Computed values

crystal & space group & system & theory & remark & result \\
\hline
low quartz (silicon(IV) oxide) & - & Hf$_{Si}$–Sn$_{Si}$ center, charge +1, spin 1/2, about C1 symmetry, nucleus: O with 1 Si at 1.61 Å and 1 Hf at 1.89 Å, 2.54 Å from the atom with the most spin & hybrid DFT (HSE06) & - & Fermi contact hyperfine coupling a$_{iso}$ of ¹⁷O -6.83 MHz; electron–nuclear dipolar coupling constant T for ¹⁷O (A∥ = A$_{iso}$ + 2T) -7.17 MHz; oxygen-17 quadrupole coupling constant (QCC) -2.81 MHz; asymmetry of the EFG tensor 0.38; spin density integrated over the atom's Voronoi cell 0.038 electrons; integrated s spin density inside the atomic PAW sphere 0.001 electrons \\
rutile germanium oxide & P4$_2$/mnm, tetragonal & As$_{Ge}$, charge 0, spin 1/2, about D2h symmetry, nucleus: O with 3 Ge at 1.88 to 1.89 Å, 4.35 Å from the atom with the most spin, mean of 2 alike & r2SCAN on HSE06 geometries & this charge is never the stable one; in a test radical the isotropic part was over 25% off the all-electron value & Fermi contact hyperfine coupling a$_{iso}$ of ¹⁷O -20.6 MHz; electron–nuclear dipolar coupling constant T for ¹⁷O (A∥ = A$_{iso}$ + 2T) -1.90 MHz \\